Relaxed structures from a DFT study of the reaction Si-CH3 + CH3OH → Si-OCH3 + CH4 of one molecule with one Si-CH3 bond in porous organosilicate glass (SiCOH) with two methyl groups to three Si (modelled as Si27C18O45H54)

They can include metastable forms, forms that only their symmetry keeps from distorting, and reference structures, such as a clean host or a free molecule. Many lattices were held, and may come from another functional. Learned potentials proposed many of the starting structures, and made any amorphous part.

A cell of the film with the gas or its products, at a minimum along the reaction's path (19 C, 58 H, 46 O and 27 Si atoms), relaxed in r2SCAN+rVV10:
150
Lattice="13.2797 -0.2623 0.3669 -0.2554 13.3476 0.0317 0.3638 0.0324 12.6453" pbc="T T T"
Si 6.391 3.422 0.205
H 1.463 1.731 0.38
O 9.772 1.564 0.506
O 7.982 3.495 0.456
O 3.922 6.594 0.548
H 2.979 2.612 0.628
O 4.726 9.081 0.596
O 3.285 12.816 0.648
Si 3.424 8.119 0.694
H 7.775 8.433 0.691
O 6.191 11.246 0.665
Si 11.734 4.861 0.859
Si 7.215 12.427 1.008
Si 11.978 12.529 1.031
C 2.233 1.976 1.116
O 11.464 8.591 1.084
Si 9.263 2.903 1.245
O 10.419 4.007 1.268
O 6.647 0.374 1.47
O 5.659 2.775 1.501
H 12.392 1.529 1.651
H 0.3 6.169 1.708
H 7.677 6.997 1.736
C 7.899 8.066 1.712
Si 3.02 0.465 1.795
O 11.937 11.104 1.793
H 1.772 2.572 1.91
H 8.928 8.238 2.033
O 2.713 8.29 2.124
O 0.354 9.431 2.057
C 12.247 0.583 2.183
Si 12.082 9.559 2.215
O 8.228 11.956 2.174
Si 5.796 1.415 2.366
C 12.673 5.36 2.359
H 7.204 8.599 2.363
H 11.287 0.64 2.707
O 4.332 0.846 2.702
O 8.876 2.543 2.768
O 1.769 12.998 2.807
H 13.046 0.463 2.918
H 12.976 4.488 2.947
H 12.065 6.013 2.995
Si 1.625 9.102 3.015
O 2.317 10.497 3.488
O 11.268 9.304 3.59
O 6.587 1.672 3.753
Si 8.307 12.067 3.799
Si 8.198 1.786 4.032
Si 1.834 11.944 4.048
H 5.884 11.957 4.119
O 8.812 0.284 4.159
H 0.708 7.141 4.184
O 9.592 11.229 4.281
H 6.616 10.37 4.353
C 1.131 8.106 4.479
C 6.747 11.439 4.551
O 0.314 11.804 4.595
H 11.408 0.066 4.801
H 8.646 8.254 4.771
Si 10.423 9.941 4.822
H 4.009 12.53 5.015
H 1.993 7.917 5.127
H 0.376 8.645 5.063
C 2.977 12.515 5.37
H 8.049 3.728 5.507
C 9.319 8.657 5.534
C 8.501 2.734 5.568
H 6.723 11.594 5.634
H 2.982 0.181 5.661
H 9.574 2.857 5.739
C 11.831 0.013 5.805
H 12.51 0.863 5.938
H 9.907 7.826 5.937
O 11.439 10.489 5.972
Si 12.451 11.76 6.094
H 2.918 11.852 6.24
H 8.713 9.065 6.349
H 8.075 2.217 6.433
H 11.012 0.123 6.522
H 1.595 1.42 7.3
O 13.147 11.715 7.568
H 11.321 3.058 7.883
H 2.831 4.022 7.908
H 9.896 2.017 7.965
H 2.677 0.259 8.097
H 5.958 1.022 8.145
C 1.729 0.795 8.191
H 4.298 4.878 8.389
H 6.793 2.54 8.519
Si 0.049 13.002 8.451
C 10.619 2.574 8.568
C 3.271 4.652 8.689
H 2.714 5.593 8.713
H 13.373 4.593 8.83
H 1.181 9.305 8.817
O 12.209 0.249 8.918
C 6.528 1.553 8.914
H 7.459 1.006 9.101
H 1.81 1.452 9.062
H 10.068 3.352 9.105
H 2.227 7.905 9.112
H 2.881 9.543 9.261
C 1.996 8.923 9.442
H 6.589 10.676 9.5
Si 11.452 1.425 9.734
H 8.013 9.611 9.657
C 13.075 4.861 9.849
H 12.009 5.112 9.837
H 0.335 6.031 9.773
H 5.969 6.044 9.821
O 0.241 12.101 9.792
H 4.682 7.241 10.057
H 10.954 7.879 10.135
O 4.136 2.437 10.219
C 7.358 10.306 10.188
Si 3.216 3.771 10.31
Si 5.572 1.722 10.474
C 5.503 6.713 10.555
H 7.952 11.15 10.555
O 10.304 0.737 10.661
O 12.531 2.176 10.692
O 1.695 3.322 10.653
H 6.247 7.456 10.853
H 11.132 9.483 10.867
O 2.559 12.61 10.898
O 5.265 0.263 11.11
Si 13.409 3.499 11.05
C 10.873 8.438 11.072
Si 1.536 8.975 11.224
Si 1.069 12.025 11.174
O 6.758 9.59 11.271
H 9.83 8.408 11.403
O 6.462 2.572 11.531
O 3.775 4.678 11.534
O 0.262 8.015 11.522
O 4.585 11.087 11.568
O 1.132 10.49 11.664
Si 3.943 12.563 11.735
Si 4.923 5.734 11.999
O 2.781 8.481 12.125
Si 10.123 0.295 12.199
Si 5.751 10.268 12.345
O 0.382 12.89 12.349
O 8.442 12.872 12.347
Si 11.979 7.749 12.368
O 13.036 3.962 12.558
O 6.189 4.94 12.637
O 11.594 6.199 12.671
O 11.047 12.646 12.687

A cell of the film after the reaction, with the volatile product taken out (18 C, 54 H, 46 O and 27 Si atoms), relaxed in r2SCAN+rVV10:
145
Lattice="13.2797 -0.2623 0.3669 -0.2554 13.3476 0.0317 0.3638 0.0324 12.6453" pbc="T T T"
Si 6.385 3.416 0.21
H 1.428 1.789 0.393
O 9.792 1.584 0.453
O 7.977 3.494 0.456
O 3.967 6.601 0.559
O 3.327 12.955 0.593
H 2.908 2.71 0.697
Si 3.442 8.114 0.734
O 4.727 9.104 0.704
O 6.207 11.267 0.747
Si 11.733 4.818 0.875
Si 7.206 12.486 1.033
Si 11.961 12.503 0.989
O 11.453 8.543 1.09
C 2.177 2.032 1.151
Si 9.256 2.886 1.236
O 10.404 3.999 1.314
O 6.608 0.427 1.462
O 5.659 2.841 1.545
H 12.374 1.498 1.635
H 0.345 6.081 1.694
O 11.914 11.072 1.739
Si 3.01 0.523 1.776
H 1.684 2.581 1.959
O 2.681 8.242 2.144
O 0.337 9.42 2.058
C 12.23 0.545 2.155
Si 12.064 9.539 2.201
O 8.246 12.083 2.201
Si 5.774 1.461 2.384
C 12.701 5.308 2.359
H 11.269 0.594 2.678
O 4.302 0.908 2.711
O 8.861 2.467 2.741
O 1.781 12.978 2.742
H 13.029 0.417 2.891
H 12.977 4.437 2.961
H 12.121 5.992 2.987
Si 1.604 9.088 3.019
O 2.312 10.485 3.465
O 11.247 9.317 3.578
O 6.568 1.681 3.776
Si 8.303 12.107 3.832
Si 1.836 11.944 4
Si 8.18 1.802 4.053
H 5.878 11.938 4.107
H 0.679 7.151 4.218
O 8.777 0.304 4.278
H 6.635 10.354 4.262
O 9.597 11.261 4.282
C 1.099 8.121 4.499
C 6.744 11.412 4.523
O 0.312 11.822 4.544
H 11.442 0.102 4.791
H 8.629 8.291 4.788
Si 10.421 9.966 4.816
H 4.005 12.543 4.987
H 0.342 8.671 5.069
H 1.958 7.944 5.155
C 2.967 12.529 5.327
H 8.058 3.845 5.375
C 8.484 2.848 5.524
C 9.311 8.695 5.543
H 2.965 0.198 5.606
H 6.7 11.505 5.613
H 9.557 2.96 5.707
C 11.851 0.028 5.798
H 9.895 7.861 5.946
H 12.528 0.876 5.957
O 11.454 10.503 5.954
Si 12.471 11.771 6.065
H 2.895 11.874 6.202
H 8.028 2.413 6.417
H 8.713 9.112 6.358
H 11.023 0.123 6.505
H 1.602 1.424 7.329
O 13.19 11.713 7.527
H 11.38 3.003 7.842
H 9.94 1.979 7.893
H 2.843 3.946 7.907
H 2.69 0.249 8.096
H 5.971 1.178 8.1
C 1.741 0.781 8.206
H 4.289 4.84 8.385
Si 0.069 12.97 8.437
C 10.654 2.53 8.511
H 6.748 2.704 8.56
C 3.261 4.604 8.677
H 2.689 5.537 8.666
H 1.173 9.222 8.843
O 12.214 0.192 8.914
C 6.522 1.687 8.898
H 13.347 4.587 8.853
H 10.102 3.32 9.031
H 7.474 1.166 9.051
H 1.822 1.418 9.091
H 2.243 7.841 9.148
H 2.875 9.491 9.258
C 2.002 8.862 9.463
H 7.756 9.536 9.592
Si 11.453 1.383 9.705
H 0.292 6.009 9.811
H 5.903 6.097 9.771
H 6.744 10.987 9.838
O 0.265 12.043 9.759
C 13.04 4.839 9.873
H 11.972 5.08 9.858
H 4.651 7.313 10.084
H 11.071 7.835 10.11
O 4.125 2.44 10.287
Si 3.196 3.77 10.323
C 7.424 10.277 10.325
Si 5.569 1.722 10.469
C 5.475 6.753 10.538
O 10.284 0.717 10.623
O 12.529 2.134 10.667
O 1.677 3.313 10.661
H 8.291 10.82 10.711
H 6.242 7.472 10.836
H 11.213 9.438 10.854
O 2.566 12.557 10.889
O 5.276 0.209 10.972
C 10.954 8.39 11.046
Si 13.385 3.463 11.055
Si 1.563 8.939 11.25
Si 1.072 11.982 11.155
H 9.899 8.353 11.337
O 6.761 9.575 11.38
O 3.733 4.726 11.52
O 6.451 2.488 11.594
O 0.313 7.957 11.586
O 4.599 11.087 11.648
O 1.124 10.452 11.662
Si 3.96 12.571 11.707
Si 4.916 5.75 11.975
O 2.832 8.495 12.143
Si 10.109 0.297 12.17
O 0.367 12.863 12.308
Si 12.015 7.701 12.38
Si 5.761 10.279 12.44
O 8.417 12.901 12.353
O 12.998 3.887 12.569
O 6.185 4.919 12.556
O 11.028 12.636 12.649
O 11.613 6.154 12.676

A cell of the film after the reaction, with the volatile product taken out (18 C, 54 H, 46 O and 27 Si atoms), relaxed in r2SCAN+rVV10:
145
Lattice="13.2797 -0.2623 0.3669 -0.2554 13.3476 0.0317 0.3638 0.0324 12.6453" pbc="T T T"
Si 6.503 3.374 0.202
O 9.977 1.654 0.347
O 3.153 0.645 0.434
O 8.091 3.488 0.467
O 6.476 11.093 0.471
O 4.067 6.6 0.611
O 4.72 9.146 0.713
Si 3.483 8.097 0.758
Si 11.822 4.768 0.894
O 11.47 8.43 1.043
Si 7.222 12.434 0.951
Si 11.91 12.406 0.959
Si 9.375 2.862 1.226
H 1.143 2.626 1.408
O 10.495 3.992 1.423
O 6.389 0.152 1.463
O 5.787 2.713 1.496
H 0.453 6.107 1.622
H 12.354 1.38 1.655
O 11.87 10.962 1.682
H 2.678 3.382 1.838
Si 2.848 0.963 1.998
O 0.361 9.355 1.975
C 1.984 2.577 2.105
Si 12.077 9.438 2.146
O 8.273 12.079 2.125
C 12.194 0.42 2.156
O 2.711 8.212 2.165
C 12.817 5.346 2.327
Si 5.784 1.352 2.367
H 11.228 0.473 2.668
O 8.947 2.294 2.671
O 1.767 13.087 2.701
O 4.275 1.017 2.801
H 12.98 0.267 2.898
H 12.241 6.061 2.925
H 13.108 4.511 2.972
Si 1.626 9.118 2.968
H 1.611 2.771 3.116
O 2.315 10.558 3.294
O 11.306 9.195 3.548
O 6.658 1.53 3.715
Si 8.355 12.01 3.755
Si 1.855 11.991 3.905
Si 8.262 1.674 4.003
H 6.697 10.234 4.119
H 5.931 11.822 4.061
O 9.65 11.145 4.159
O 8.851 0.181 4.271
H 0.693 7.277 4.293
C 6.806 11.278 4.431
C 1.131 8.255 4.514
O 0.343 11.835 4.477
H 11.418 0.073 4.808
H 8.694 8.206 4.81
Si 10.482 9.887 4.763
H 4.049 12.495 4.892
H 0.389 8.844 5.064
H 1.997 8.1 5.166
C 3.014 12.506 5.239
H 8.146 3.748 5.286
C 8.565 2.751 5.452
C 9.382 8.638 5.543
H 6.782 11.312 5.525
H 3.053 0.174 5.552
H 9.639 2.859 5.634
C 11.867 -0.006 5.799
H 12.537 0.85 5.941
O 11.508 10.472 5.885
H 9.974 7.821 5.969
Si 12.514 11.747 6.017
H 2.924 11.829 6.095
H 8.107 2.332 6.352
H 8.792 9.08 6.351
H 11.066 0.07 6.538
O -0.022 11.932 7.101
H 1.711 1.373 7.296
H 11.564 2.959 7.82
H 10.087 1.99 7.88
H 2.908 3.933 7.959
H 2.792 0.189 8.059
C 1.842 0.72 8.166
H 5.992 0.86 8.214
H 4.322 4.876 8.44
Si 0.168 12.908 8.39
H 6.861 2.375 8.517
C 10.824 2.516 8.493
H 0.195 4.769 8.55
C 3.305 4.597 8.734
H 2.699 5.508 8.739
H 1.323 9.194 8.817
O 12.319 0.133 8.897
C 6.584 1.409 8.952
H 10.303 3.325 9.013
H 7.507 0.851 9.147
H 1.917 1.349 9.06
H 2.345 7.784 9.152
H 3.016 9.413 9.305
H 6.841 10.082 9.344
H 5.705 11.461 9.4
C 2.116 8.807 9.466
Si 11.579 1.337 9.686
O 0.39 11.966 9.697
H 6.044 6.171 9.842
C 13.163 4.759 9.936
H 12.095 4.999 9.916
H 0.413 5.929 9.878
C 6.369 10.825 9.994
H 11.149 7.695 10.051
H 4.832 7.412 10.225
O 4.259 2.443 10.282
Si 3.299 3.748 10.374
H 7.144 11.452 10.448
Si 5.66 1.656 10.52
O 10.374 0.688 10.572
C 5.628 6.79 10.645
O 12.667 2.045 10.669
O 1.8 3.256 10.762
H 11.282 9.312 10.761
H 6.417 7.467 10.989
C 11.019 8.27 10.974
O 5.615 10.127 10.984
O 2.581 12.573 11.003
Si 13.497 3.374 11.112
Si 1.098 11.93 11.148
O 5.279 0.207 11.165
Si 1.62 8.884 11.237
H 9.961 8.24 11.25
O 6.604 2.492 11.543
O 3.85 4.726 11.548
O 0.368 7.898 11.547
O 1.173 10.396 11.637
Si 5.027 5.742 12.034
Si 3.774 12.947 12.03
Si 10.153 0.334 12.129
O 2.867 8.434 12.159
Si 12.068 7.605 12.327
O 0.291 12.777 12.255
O 8.393 13.104 12.346
Si 5.453 10.518 12.548
O 13.053 3.771 12.622
O 6.272 4.88 12.626
O 11.693 6.05 12.619
O 10.958 12.572 12.648
O 4.266 11.601 12.78

A cell of the film after the gas was taken out (18 C, 54 H, 45 O and 27 Si atoms), relaxed in r2SCAN+rVV10:
144
Lattice="13.2797 -0.2623 0.3669 -0.2554 13.3476 0.0317 0.3638 0.0324 12.6453" pbc="T T T"
O 5.837 4.736 0.184
O 3.9 11.386 0.263
Si 6.425 3.258 0.404
O 9.887 1.523 0.535
O 3.108 0.444 0.645
O 8.014 3.364 0.664
O 3.957 6.475 0.721
Si 3.465 8.009 0.823
O 4.772 8.965 0.757
O 6.46 10.954 0.812
Si 11.767 4.627 1.081
Si 11.841 12.3 1.127
Si 7.192 12.336 1.176
O 11.43 8.294 1.275
Si 9.302 2.736 1.416
H 1.121 2.495 1.529
O 6.347 0.066 1.641
O 10.431 3.859 1.596
O 5.709 2.611 1.705
H 12.28 1.274 1.82
H 0.404 5.94 1.823
O 11.77 10.855 1.846
H 2.663 3.245 1.948
Si 2.798 0.829 2.191
C 1.956 2.458 2.234
O 2.679 8.19 2.21
O 0.316 9.317 2.162
C 12.121 0.315 2.322
Si 12.021 9.348 2.345
O 8.276 12.082 2.347
C 12.766 5.178 2.522
Si 5.727 1.242 2.565
H 11.158 0.368 2.84
O 8.887 2.184 2.87
O 1.69 12.999 2.94
O 4.223 0.886 2.999
H 12.913 0.163 3.059
H 12.194 5.884 3.133
Si 1.617 9.044 3.092
H 1.578 2.69 3.235
H 13.055 4.331 3.151
O 2.31 10.471 3.466
O 11.262 9.116 3.754
O 6.602 1.416 3.912
Si 8.329 11.958 3.974
Si 1.814 11.876 4.114
Si 8.2 1.593 4.214
H 6.658 10.178 4.237
H 5.901 11.772 4.257
H 0.756 7.128 4.361
O 9.62 11.082 4.37
O 8.809 0.117 4.534
C 1.179 8.106 4.611
C 6.771 11.204 4.604
O 0.309 11.655 4.684
H 11.454 -0.029 4.969
H 8.613 8.15 4.961
Si 10.426 9.802 4.965
H 3.997 12.405 5.112
H 2.062 7.943 5.238
H 0.437 8.657 5.199
H 8.025 3.7 5.432
C 2.961 12.393 5.457
C 8.467 2.719 5.633
C 9.299 8.557 5.71
H 6.742 11.184 5.697
H 2.98 0.052 5.781
H 9.535 2.861 5.821
C 11.877 -0.116 5.97
H 12.567 0.722 6.125
H 9.875 7.724 6.126
O 11.446 10.363 6.104
Si 12.479 11.616 6.217
H 2.882 11.704 6.305
H 8.011 2.317 6.541
H 8.707 8.992 6.52
H 11.061 -0.015 6.689
H 1.608 1.287 7.505
O 13.215 11.547 7.671
H 11.521 2.789 7.947
H 10.024 1.853 8.023
H 2.799 3.817 8.133
H 2.709 0.108 8.248
C 1.753 0.626 8.368
H 6.009 0.681 8.432
C 10.768 2.381 8.628
H 4.248 4.71 8.599
Si 0.097 12.794 8.589
H 6.827 2.23 8.71
C 3.229 4.458 8.909
H 2.65 5.385 8.938
H 0.968 8.958 9.012
O 12.232 -0.008 9.09
H 10.261 3.215 9.121
H 13.412 4.398 9.098
C 6.569 1.269 9.167
H 1.828 1.246 9.267
H 2.176 7.684 9.264
H 2.657 9.387 9.288
H 7.503 0.744 9.396
C 1.866 8.686 9.577
Si 11.495 1.217 9.852
O 0.327 11.857 9.896
H 5.999 5.94 9.998
C 13.107 4.642 10.121
H 12.04 4.889 10.108
H 0.364 5.805 10.07
H 4.769 7.177 10.31
H 11.169 7.608 10.263
O 4.192 2.285 10.425
H 5.058 9.756 10.353
Si 3.229 3.586 10.537
H 6.105 11.185 10.454
O 10.276 0.598 10.741
Si 5.601 1.524 10.706
H 6.778 9.575 10.737
O 12.582 1.929 10.834
C 5.564 6.583 10.77
O 1.728 3.103 10.928
C 5.897 10.204 10.893
H 11.312 9.215 10.996
H 6.348 7.268 11.107
C 11.033 8.173 11.19
O 2.535 12.418 11.195
Si 13.429 3.243 11.284
Si 1.039 11.809 11.343
O 5.225 0.079 11.355
H 9.969 8.156 11.449
Si 1.545 8.769 11.39
O 6.507 2.384 11.744
O 3.791 4.542 11.724
O 0.358 7.748 11.822
O 1.084 10.267 11.819
Si 4.949 5.582 12.191
O 2.896 8.377 12.188
Si 3.739 12.781 12.216
Si 10.077 0.216 12.295
O 0.249 12.66 12.456
O 8.33 12.955 12.523
Si 12.044 7.478 12.558
Si 5.52 10.4 12.685
O 12.992 3.637 12.797
O 11.645 5.926 12.825
O 10.915 12.472 12.782

A cell of the film with the gas or its products, at a minimum along the reaction's path (19 C, 58 H, 46 O and 27 Si atoms), relaxed in r2SCAN+rVV10:
150
Lattice="13.1147 -0.3886 -0.0922 -0.3884 13.3201 0.3641 -0.1153 0.3827 12.5071" pbc="T T T"
O 3.2 1.245 0.029
H 11.19 4.522 0.151
C 11.847 3.655 0.268
Si 8.344 -0.064 0.498
O 1.173 5.479 0.544
H 9.611 10.075 0.614
Si 2.052 11.218 0.556
O 8.126 1.445 1.059
Si 2.639 5.906 1.1
O 1.715 9.792 1.216
H 11.934 3.44 1.339
Si 3.129 0.544 1.477
H 6.311 3.889 1.476
H 7.978 4.492 1.468
H 3.585 3.714 1.626
O 2.588 12.255 1.679
O 11.395 12.433 1.715
O 2.46 7.311 1.874
C 7.238 3.937 2.055
H 6.732 9.456 2.071
O 8.024 12.218 2.118
C 3.325 4.607 2.205
O 4.503 0.843 2.254
O 1.875 1.159 2.291
Si 7.861 2.255 2.446
Si 2.159 8.789 2.426
H 4.461 9.576 2.567
H 4.225 4.946 2.725
H 2.583 4.306 2.953
H 7.041 4.504 2.97
H 8.178 9.335 3.083
C 7.148 9.708 3.05
O 12.462 10.42 3.055
Si 11.731 11.863 3.184
O 9.234 2.326 3.304
C 3.648 9.437 3.285
Si 7.192 11.523 3.336
Si 5.57 0.376 3.377
O 6.792 1.425 3.365
O 0.878 8.676 3.428
O 5.706 12.203 3.383
Si 1.162 1.051 3.739
H 6.573 9.18 3.814
H 3.467 10.405 3.759
H 3.99 8.731 4.049
O 12.688 12.909 3.951
O 10.403 11.637 4.058
O 0.557 2.484 4.176
H 10.849 5.977 4.168
Si 0.042 9.811 4.218
O 4.891 0.4 4.836
O 2.251 0.587 4.83
Si 9.777 2.036 4.813
H 2.616 6.13 4.798
O 7.912 11.847 4.757
O 11.227 2.756 4.902
O 10.01 0.448 5.034
O 12.049 8.7 5.049
H 9.576 6.795 5.098
O 1.055 10.703 5.111
C 10.54 6.281 5.173
Si 9.433 12.173 5.25
Si 12.757 2.525 5.381
Si 3.541 0.158 5.705
H 3.077 4.706 5.738
H 10.401 5.368 5.76
C 2.648 5.712 5.81
Si 11.806 7.362 5.946
H 7.641 2.182 5.983
H 8.464 3.75 6.012
O 0.157 4.364 5.956
C 8.616 2.669 6.092
O 0.123 6.987 6.187
H 12.969 0.244 6.306
H 2.147 8.352 6.297
H 3.324 6.325 6.413
O 3.03 11.888 6.388
Si 0.955 5.633 6.534
Si 1.87 10.759 6.513
H 3.704 9.133 6.603
C 12.889 1.257 6.717
H 9.733 10.252 6.753
C 9.814 11.34 6.84
C 2.646 9.126 6.884
H 3.542 2.202 7.067
H 8.995 2.441 7.095
H 10.838 11.571 7.154
C 3.647 1.129 7.262
H 12.012 1.267 7.372
H 0.66 1.818 7.432
O 11.308 7.849 7.417
O 0.795 11.222 7.647
H 9.139 11.68 7.631
H 4.619 0.976 7.743
H 2.566 8.843 7.938
H 2.862 0.837 7.968
O 1.027 5.468 8.154
H 11.147 3.402 8.318
H 4.51 10.359 8.595
Si 11.761 8.081 8.961
O 10.414 1.67 9.113
H 5.235 7.443 9.104
H 4.153 12.003 9.129
O 12.206 9.631 9.184
Si 0.377 10.988 9.187
C 11.17 2.868 9.273
H 2.664 3.665 9.389
O -0.042 7.569 9.354
H 12.218 2.661 9.522
Si 0.889 6.275 9.546
C 4.399 10.994 9.477
H 3.987 2.553 9.788
O -0.031 12.415 9.826
H 10.577 1.111 9.887
H 5.298 5.847 9.862
H 9.491 8.273 9.867
H 10.742 3.52 10.046
H 10.09 6.611 9.975
O 2.357 6.764 9.995
O 1.628 10.339 9.981
H 5.368 11.045 9.983
C 5.183 6.916 10.062
C 10.372 7.663 10.086
C 3.241 3.23 10.212
O 0.22 5.286 10.631
Si 3.118 10.376 10.641
O 1.285 1.203 10.656
H 3.769 4.041 10.725
H 6.033 7.241 10.67
Si 3.593 7.279 10.912
H 6.868 0.548 10.975
H 10.652 7.834 11.13
O 3.455 8.88 11.163
Si 0.003 13.2 11.234
Si 2.159 2.357 11.408
H 9.931 10.672 11.41
O 11.622 13.217 11.612
H 6.628 12.174 11.83
O 3.071 11.389 11.922
O 1.154 3.368 12.171
Si 0.284 4.74 12.168
C 6.49 13.195 12.202
O 9.674 0.228 12.257
H 11.251 3.175 12.305
O 3.537 6.517 12.345
C 10.266 10.835 12.439
O 0.605 12.227 12.385
H 11.174 10.243 12.599
H 5.508 13.245 12.684
Si 10.612 12.616 12.755

A cell of the film with the gas or its products, at a minimum along the reaction's path (19 C, 58 H, 46 O and 27 Si atoms), relaxed in r2SCAN+rVV10:
150
Lattice="13.1147 -0.3886 -0.0922 -0.3884 13.3201 0.3641 -0.1153 0.3827 12.5071" pbc="T T T"
O 3.214 1.054 0.083
C 11.664 3.217 0.095
H 11.433 9.828 0.277
Si 10.869 12.217 0.343
Si 8.414 -0.212 0.526
O 0.931 5.143 0.501
Si 2.104 11.072 0.594
O 8.054 1.298 1.014
H 9.816 10.085 0.956
H 11.687 2.891 1.141
Si 2.364 5.677 1.055
O 1.745 9.635 1.21
H 7.953 4.358 1.414
Si 3.183 0.381 1.546
H 6.29 3.75 1.505
H 3.441 3.557 1.638
O 2.06 7.071 1.808
O 2.569 12.098 1.76
O 11.597 12.531 1.767
C 7.245 3.805 2.039
C 3.157 4.464 2.183
O 8.065 12.122 2.188
O 4.597 0.642 2.264
H 4.545 8.784 2.316
H 6.846 9.331 2.264
O 2.007 1.062 2.417
Si 7.881 2.121 2.407
Si 2.12 8.57 2.383
H 4.062 4.879 2.639
H 2.468 4.166 2.981
H 7.087 4.376 2.959
C 3.78 8.931 3.086
O 12.655 10.53 3.106
O 9.307 2.171 3.179
C 7.27 9.617 3.23
Si 11.873 11.947 3.243
H 8.3 9.245 3.269
Si 5.638 0.257 3.439
O 6.854 1.314 3.392
H 3.86 9.965 3.441
O 0.945 8.686 3.502
Si 7.294 11.441 3.451
O 5.787 12.068 3.54
Si 1.281 1.076 3.86
H 4.014 8.262 3.922
H 11.197 6.131 4.046
H 6.698 9.119 4.017
O 10.507 11.683 4.049
O 0.752 2.56 4.223
O -0.366 13.387 4.191
Si 0.217 9.908 4.265
Si 9.896 2.042 4.693
O 11.35 2.757 4.669
H 9.802 6.896 4.838
O 8.047 11.834 4.839
O 4.939 0.357 4.885
H 2.743 6.139 4.919
O 2.313 0.613 5.004
C 10.767 6.41 5.014
O 10.109 0.481 5.087
O 12.209 8.894 5.147
O 1.322 10.756 5.093
Si 12.836 2.684 5.307
Si 9.573 12.198 5.282
H 10.597 5.486 5.576
H 8.598 3.887 5.673
Si 3.635 0.196 5.837
O 0.139 4.589 5.775
C 8.779 2.836 5.921
H 3.074 4.708 5.897
C 2.701 5.738 5.938
Si 11.908 7.504 5.945
H 7.813 2.321 5.956
O 0.231 7.165 6.31
H 2.394 8.377 6.255
H 12.803 0.518 6.488
Si 0.964 5.733 6.555
H 3.378 6.32 6.569
H 3.921 9.216 6.571
Si 2.01 10.753 6.566
O 3.097 11.956 6.632
C 12.92 1.569 6.773
H 9.939 10.276 6.762
H 9.237 2.798 6.914
C 2.869 9.148 6.864
C 10.029 11.363 6.852
H 3.83 2.302 7.096
H 11.069 11.584 7.115
C 3.829 1.235 7.339
H 0.763 2.057 7.389
O 11.25 7.929 7.369
H 12.119 1.818 7.478
O 0.806 11.034 7.629
H 9.393 11.702 7.676
H 4.775 1.008 7.842
H 2.815 8.824 7.908
H 3.015 1.047 8.047
O 0.948 5.44 8.161
O 11.054 3.816 8.453
H 9.183 4.585 8.67
H 4.756 10.171 8.763
H 4.725 7.276 8.945
H 11.836 3.672 9.008
Si 11.565 8.007 8.959
Si 0.485 10.818 9.196
C 9.986 4.214 9.311
O 12.461 9.315 9.294
H 4.541 11.829 9.329
H 4.487 5.592 9.432
O 12.401 6.686 9.391
H 2.678 3.594 9.531
Si 0.557 6.096 9.587
H 9.329 7.26 9.632
H 9.453 9.025 9.632
C 4.666 10.793 9.658
C 4.633 6.608 9.809
O -0.054 12.207 9.826
H 4.065 2.561 9.928
H 9.604 3.372 9.904
C 9.982 8.1 9.885
O 1.843 10.358 9.933
H 10.297 5.016 9.99
O 1.815 6.932 10.154
H 5.606 10.728 10.214
C 3.249 3.151 10.353
H 5.583 6.636 10.353
O 0.144 4.856 10.549
O 1.429 0.965 10.59
Si 3.26 10.271 10.718
H 7.039 0.228 10.921
H 3.69 3.961 10.945
Si 3.248 7.159 10.891
H 10.152 8.092 10.966
O 3.432 8.738 11.227
Si 0.068 13.021 11.216
Si 2.178 2.137 11.442
O 11.731 13.112 11.644
H 9.955 10.577 11.71
H 6.913 11.892 11.849
H 11.094 2.793 12.018
O 3.185 11.261 12.017
Si 0.131 4.359 12.114
O 1.055 3.026 12.194
C 6.668 12.909 12.173
O 3.245 6.333 12.291
O 9.786 0.169 12.374
O 0.68 12.05 12.363
H 10.902 4.48 12.539
H 5.658 12.89 12.597
C 10.398 10.798 12.686
